Computed values

With DFT (PBEsol), we obtain for Ti4Co7Ni (P2/m) a formation energy per atom of -0.35 eV per atom.
Calculations on AgAl (P4/mmm, #123) with RPA@r2SCAN yield a formation energy per atom of 0.04 eV per atom.
Calculations on Al2GeS (I-42d) with DFT (PBEsol) yield a stiffness matrix element C13 of 50.10 GPa, a stiffness matrix element C33 of 100.2 GPa, a stiffness matrix element C44 of 42.64 GPa, a Poisson's ratio νH in the Hill approximation of 0.287, a longitudinal sound velocity vl (polycrystalline) of 6.026 km/s and an isotropic aggregate VS of 3.291 km/s.
With DFT (PBEsol), we obtain for Mn2CoSn (F-43m, #216) (remark: doubtful) an atomic volume of 13.0 Å^3/atom.
Calculations on Hf4V2CN (P-3m1) with MACE-MPA-0 (machine-learned potential) (remark: without LO-TO splitting) yield a highest optical phonon frequency at Γ of 460 1/cm.
Calculations on NiZn2 (P-3m1, #164) with HSE06 hybrid DFT yield an atomic volume of 13.1 Å^3/atom.
Calculations on B2NP (I-42d) (-2% uniaxial strain along [100]) with vdW-DF-cx yield a calculated Eg (direct) of 2.334 eV.
With rVV10, we obtain for 1T-SnSe2 (P-3m1, #164) an energy at which optical absorption first reaches 10 per micrometre of 1.073 eV, a reflectivity at 589 nm of 40.23 %, a refractive index n (λ = 589 nm) of 3.307, an extinction coefficient at 589 nm of 1.892, a refractive index n (λ = 193 nm) of 0.880 and an extinction coefficient at 193 nm of 2.081. In experiments on SnSe2 (P-3m1), the refractive index is 2.88 (at 589 nm, least principal value).
Calculations on ZrPdCuSn (F-43m, #216) with TM yield an electronic density of states near the Fermi level (within about 0.2 eV) of 0.357 states/eV per atom and a ⟨vF⟩ of 6.361 10⁵ m/s.
Calculations on Zr3N (P6322) with r2SCAN meta-GGA yield an electronic density of states near the Fermi level (within about 0.4 eV) of 0.634 states/eV per atom and a maximum zone-centre phonon frequency ω_max of the modelled cell of 492.5 1/cm.
Calculations on chalcopyrite CdSnP2 with HISS yield a calculated band gap of 1.67 eV. Measurements on it find a band gap of 1.14 eV.
With HSE06 hybrid DFT, we obtain for AuSb (Cmcm, #63) a calculated band gap of 0.00 eV.
Calculations on SrMgCu2 (R3m, #160) with optPBE-vdW yield an electronic density of states near the Fermi level (within about 0.2 eV) of 0.472 states/eV per atom and a ⟨vF⟩ of 6.111 10⁵ m/s.
With rVV10, we obtain for h-BN (P63/mmc) (+0.75% uniaxial strain along [1-100]) a strain energy Es of 1.302 meV per atom and a uniaxial stress (+ tensile, − compressive) of 6.078 GPa.
Calculations on GeSi7 (P-43m, #215) (+2.4% uniaxial deformation along [111]) with Tersoff (force field) yield a strain energy Es of 5.982 meV per atom and a uniaxial stress (+ tensile, − compressive) of 3.923 GPa.
With DFT (PBEsol), we obtain for Sr3CaZn2 (P4/mmm, #123) a stiffness matrix element C33 of 35.92 GPa, a stiffness matrix element C44 of 16.53 GPa, a Drude plasma energy ħω_p averaged over directions of 2.966 eV, an ωp (basal plane) of 3.217 eV, a Drude plasma energy ħω_p along the c axis of 2.387 eV and a directionally averaged resistivity–mean free path product of 24.72 10⁻¹⁶ Ω m².
With PET-OMAD-S+D3(BJ) (machine-learned potential), we obtain for Lu2Sc2S4BrCl3 (Fmm2, #42) a formation energy per atom of -2.08 eV per atom.
Calculations on AgHg2BSe4 (I-4, #82) (+1.6% isotropic strain within the (001) plane) with MACE-MPA-0 (machine-learned potential) yield a strain energy Es of 1.555 meV per atom and a mean in-plane normal stress in the tension-positive convention of 0.605 GPa.
Calculations on V (Im-3m, #229) with HSE12 yield an electronic density of states near the Fermi level (within about 0.4 eV) of 1.160 states/eV per atom.
With PET-OMat-S (machine-learned potential), we obtain for Ti3IrGa5 (P-62m, #189) a modulus of rigidity (Hill average) of 51.25 GPa, a Hill Young's modulus EH of 134.6 GPa, a stiffness matrix element C11 of 174.5 GPa, a stiffness matrix element C12 of 79.88 GPa, a stiffness matrix element C13 of 103.3 GPa and a stiffness matrix element C33 of 157.2 GPa.
Calculations on CsKWO2F4 (Cm, #8) (-1.5% isotropic strain within the (001) plane) with rev-vdW-DF2 yield a strain energy Es of 1.777 meV per atom and a mean in-plane normal stress in the tension-positive convention of -0.901 GPa.
With DFT (PBEsol), we obtain for ZnGaPO (Pca21) (remark: doubtful) a static dielectric constant κ of 13.6.
With DFT (PBEsol), we obtain for Ag4Zn2InGa (Cmmm) (-0.75% uniaxial strain along [001]) a wavenumber of the lowest-lying optical phonon at the Brillouin zone centre (negative if imaginary) of 29.84 1/cm.
Calculations on YInSc2Ga2N6 (Cm) (on the lattice of YInSc2Al2N6) with DFT (PBEsol) yield a wavenumber of the lowest-lying optical phonon at the Brillouin zone centre (negative if imaginary) of 104.3 1/cm, a relative permittivity εr (electronic contribution, averaged over directions) of 9.370 and a zero-frequency electronic refractive index (directional average) of 3.061.